Computed values

Formula & Space group & Case & Functional & Result & experiment \\
\hline
PbSe3(102) & P2_1/m & - & r2SCAN+rVV10 & surface energy 0.25 J/m2 & - \\
Mn4Co5Ga & P4/mmm & - & r2SCAN, with independent particles & film's extinction coefficient k at 248 nm 2.57; film's refractive index n at 248 nm 1.40 & - \\
delafossite CuRhO2 & R-3m & temperature: 300, mass of: Rh, mass: 69.7 & Boltzmann equation in r2SCAN, with Rh's mass set to 69.7 & mean lattice thermal conductivity at 300 K by the Boltzmann equation in r2SCAN, with one element's mass changed 83.71 W/(m K); lattice thermal conductivity in its best direction at 300 K by the Boltzmann equation in r2SCAN, with one element's mass changed 84.39 W/(m K); lattice thermal conductivity in its worst direction at 300 K by the Boltzmann equation in r2SCAN, with one element's mass changed 82.37 W/(m K); ratio of the best direction's lattice thermal conductivity to the worst's at 300 K by the Boltzmann equation in r2SCAN, with one element's mass changed 1.02; mean lattice thermal conductivity with one isotope of each element at 300 K by the Boltzmann equation in r2SCAN, with one element's mass changed 87.03 W/(m K); mean width of the phonons, as a share of their frequency, at 300 K by the Boltzmann equation in r2SCAN, with one element's mass changed 0.51 % & - \\
NiAs-type BaO & P63/mmc & - & r²SCAN & volume 20.5 Å³/atom & - \\
LaNiCuSn2 & P4/nmm & (100) surface, no spin & r²SCAN & work function 4.10 eV & - \\
VSb3O7(-111) & P-1 & - & r2SCAN+rVV10 & surface energy 0.44 J/m2 & - \\
Zr5CSb3 & P6_3/mcm & - & r²SCAN & bulk modulus 123 GPa & - \\
kesterite Ag2ZnGeS4 & I-4 & - & r2SCAN, quasi-harmonic to first order & mean Grüneisen parameter at 300 K by r2SCAN 0.83; thermal pressure coefficient at 300 K by r2SCAN 1.45 MPa/K & - \\
YSn2 & Cmmm & - & r²SCAN & density 6.54 g/cm³; energy above competing phases 146 meV/atom; cohesive energy 4.04 eV/atom; states at Fermi level 0.47 per eV per atom & - \\
Sn(SO4)2 (stannic sulfate) & C2/c & temperature: 300, mass of: Sn, mass: 72.6 & Boltzmann equation in r2SCAN+rVV10, with Sn's mass set to 72.6 & share of the lattice thermal conductivity that is tunnelling between modes at 300 K by the Boltzmann equation in r2SCAN, with one element's mass changed 16.22 %; share of the heat-carrying phonons' scattering that is by four-phonon collisions at 300 K by the Boltzmann equation in r2SCAN, with one element's mass changed 21.1 %; free path beyond which half of the heat is carried at 300 K by the Boltzmann equation in r2SCAN, with one element's mass changed 10.4 nm; lattice thermal conductivity along a at 300 K by the Boltzmann equation in r2SCAN, with one element's mass changed 1.85 W/(m K); lattice thermal conductivity along b at 300 K by the Boltzmann equation in r2SCAN, with one element's mass changed 0.98 W/(m K); lattice thermal conductivity along c at 300 K by the Boltzmann equation in r2SCAN, with one element's mass changed 3.31 W/(m K) & - \\
SrIrIn4(012) & Pmma & - & r²SCAN & surface energy 0.85 J/m2 & - \\
In2SnSe4 & Pnma & carriers: holes & HSE06 with spin-orbit coupling where it matters, at 300 K & density-of-states mass of the holes in HSE06 2.42 mₑ & - \\
Ba2ZnN2 & I4/mmm & - & strained cells' stresses (r2SCAN) & longitudinal modulus, as AMSET was given it 91 GPa & - \\
Bi3ScS6 & R-3 & - & r2SCAN's bands fitted to HSE06's (with spin-orbit coupling) & band gap of the bands used, in HSE06 with spin-orbit coupling 1.78 eV & - \\
Na4CrO5 & I4 & - & Boltzmann equation in r2SCAN & share of the lattice thermal conductivity that is tunnelling between modes at 300 K by the Boltzmann equation in r2SCAN 15.56 %; ratio of the best direction's lattice thermal conductivity to the worst's at 300 K by the Boltzmann equation in r2SCAN 1.19; lattice thermal conductivity in its worst direction at 300 K by the Boltzmann equation in r2SCAN 2.67 W/(m K); mean width of the phonons, as a share of their frequency, at 300 K by the Boltzmann equation in r2SCAN 4.35 %; mean lattice thermal conductivity in r2SCAN at 300 K 3.01 W/(m K) & - \\
InF3 (indium trifluoride) & R-3c & - & BSE on r2SCAN & linear dichroism of the F K edge 0.31 Mb; depth of the F K edge's first peak under the conduction band by the Bethe-Salpeter equation 0.8 eV & - \\
monoclinic gadolinium(III) oxide & C2/m & - & r²SCAN & energy of formation -3.71 eV/atom & formation enthalpy -1819.6 kJ/mol (monoclinic, 298 K) \\
Zr6PdZn & Pm-3 & - & GGA-PBEsol & net moment 0.00 μB/atom & - \\
beta1-Cu3Al & - & - & r²SCAN & resistivity at 300 K of a square wire 8 nm wide in r2SCAN, with any correction for spin-orbit coupling 11.8 μΩ cm; Drude lifetime of the electrons at 300 K in r2SCAN, with any correction for spin-orbit coupling 12.9 fs; phonon-limited resistivity at 77 K by Ziman's formula in r2SCAN, with any correction for spin-orbit coupling 0.81 μΩ cm; plasma energy in r2SCAN, with any correction for spin-orbit coupling 9.26 eV; rise of the phonon-limited resistivity with temperature at 300 K 0.357 % per K; ratio of the highest to the lowest resistivity by direction in r2SCAN, with any correction for spin-orbit coupling 1.00 & - \\
Sr2MnGe2O7 & P-421m & - & r2SCAN+U & energy of formation -2.51 eV/atom & - \\
InO & Pm-3m & - & G0W0 from r2SCAN & narrowing of the bands at the Fermi level by G0W0 from r2SCAN -3 %; occupied bandwidth by G0W0 from r2SCAN 8.12 eV; quasiparticle weight Z at the Fermi level by G0W0 from r2SCAN 0.668 & - \\
BiTe & Fm-3m & - & r2SCAN+rVV10 & spin polarisation of the current, negative for the minority spin 0.00 %; root-mean-square Fermi velocity 14.36 10⁵ m/s; lowest plasma frequency of any direction 10.37 eV; resistivity times mean free path 6.7 10⁻¹⁶ Ω m²; resistivity times mean free path, along the best axis 6.7 10⁻¹⁶ Ω m²; resistivity times mean free path, along the worst axis 6.7 10⁻¹⁶ Ω m² & - \\
HfAl & P4/mmm & - & r²SCAN & ratio of the second-greatest to the greatest of the three principal plasma energies 1; share of sunlight that a flat surface absorbs 42 %; transmittance of daylight through a film 10 nm thick 29 %; plasmonic quality −ε1/ε2 at 250 nm 0.11; reflectance at 250 nm 46 %; contrast of the reflectance between polarisations at 250 nm 2 points & - \\
Ta6SiC3 & P2_1/m & - & r2SCAN, from the optical spectrum & plasma energy of the free electrons 2.51 eV & - \\